When neutral interstitial oxygen (O_i) in Mn3PtN [#115] (supercell of 40 atoms) is calculated with N12, the DOS near EF (about ±0.4 eV) is 0.898 states/eV per atom, the electron spin polarization in an energy window around EF is 6.85 %, the total spin magnetic moment of the cell is 1.592 μ_B and the maximum site-projected spin moment is 3.233 μ_B.
We ran r²SCAN on Co4Pd3Pt3Ni2 [#1] and found that its DOS near EF (about ±0.4 eV) is 0.834 states/eV per atom, its electron spin polarization in an energy window around EF is -61.89 %, its maximum site-projected spin moment is 2.179 μ_B and its ΔH_mix relative to Co2Pd3Ni (Cm) and Co2Pt3Ni (Cm) is -15.11 meV atom⁻¹.
We ran DFT-LDA on Co6ZrSi4 [#187] and found that its DOS near EF (about ±0.4 eV) is 0.657 states/eV per atom.
When Ni2TeSe3 [#12] is calculated with rev-vdW-DF2, the DOS near EF (about ±0.4 eV) is 0.533 states/eV per atom.
When a neutral Cu vacancy in Mg3Y3Cu2Ga [P31m] (27-atom cell) is calculated with SOGGA, the DOS near EF (about ±0.4 eV) is 0.754 states/eV per atom.
When the InGaAs2 (100) surface [#115] (6.2 Å slab) is calculated with HSE, the mean nearest-neighbour distance is 2.528 Å, the film thickness measured between the outermost atomic centers is 4.694 Å and the shortest interatomic contact is 2.464 Å.
When the In3P2Sb (110) surface [#36] (8.4 Å slab) is calculated with DFT-LDA, the E_vac − E_CBM is 4.14 eV.
We ran PET-OMat-S (machine-learned potential) on substitutional cadmium on the platinum site (CdPt) in cooperite (PtS) (1 of 16 replaced) and found that its substitution energy E_sub is 0.11 eV.
We ran r²SCAN on substitutional aluminum on the indium site (AlIn) (next to 8 Ag and 4 In) in Ag5In3 [#65] (1 of 12 replaced) and found that its unit-cell parameter a is 8.246 Å, its b is 8.541 Å, its lattice parameter c is 4.319 Å, its mean dopant-site bond length (CN = 12) is 2.952 Å and its volume change per atom is -1.283 %.
We ran PBEsol+D3(BJ) on the BaTeO4 (001) surface [#14] (20.3 Å slab) and found that its E_vac − E_CBM is 2.81 eV.
We ran GGA-PBEsol on HfZr4In [#10] and found that its θD from elastic constants is 251.6 K.
When a sheet of GeSe [R-3m] (3 layers) is calculated with TPSS, the hole conductivity effective mass (directional harmonic mean) is 0.284 m0.
We ran DFT-LDA on MnZnCr3AlSe8 [#160] and found that its net magnetic moment μ is 1.00 Bohr magnetons per atom.
When a neutral tin-on-tellurium antisite defect (SnTe) (next to 1 Ag, 2 In and 3 Sn) in AgSn2InTe4 [#10] (supercell of 32 atoms) is calculated with rev-vdW-DF2, the DOS near EF (about ±0.4 eV) is 0.386 states/eV per atom.
When La2Y3PdPt [P-1] is calculated with OFR2, the volume is 27.6 Å³ per atom.
When a (100)-oriented film of PdAg3 (approximately 12 Å in thickness, {0001}-oriented with respect to the parent hexagonal axes) is calculated with MS1, the work function φ is 4.55 eV.
We ran r²SCAN on a neutral Ga vacancy (site 1 of 2) in Ga2Al3BAs6 [Pm] (24-atom cell) (remark: doubtful: the cell, or its vacuum, may be too small for this result) and found that its mean radial shift ⟨Δr⟩ of the defect's first neighbours (negative if inward) is 0.110 Å and its displacement d_max of the most displaced host atom is 0.636 Å.
When the V3Mo4 (100) surface [#139] (7.6 Å slab) is calculated with GGA-PBEsol, the surface energy is 3.47 J/m².
We ran rVV10 on PdTeO3 [#12] and found that its crystallographic density Dx is 6.462 g/cm³, its mean nearest-neighbour distance is 1.978 Å, its b is 7.144 Å and its average bond length from Te to its 3 closest atoms is 1.973 Å.
When Hf2CrIr [#123] is calculated with r²SCAN, the S-wave velocity of the polycrystalline material is 2.232 km s⁻¹ and the θD from elastic constants is 289.1 K.
When VTaO4 [P21/c] is calculated with MACE-MPA-0 (machine-learned potential), the volume is 11.5 Å³ per atom.
When the L10 TaIr (110) surface (6.0 Å slab) is calculated with r2SCAN+SOC, the DOS near EF (about ±0.2 eV) is 1.255 states/eV per atom.
When Hg2ZnCd7S4Se6 [#8] is calculated with GGA-PBEsol, the volume is 26.4 Å³ per atom.
We ran HSE on the K5H4F (100) surface [#71] (3.9 Å slab) and found that its ionisation energy is 4.16 eV.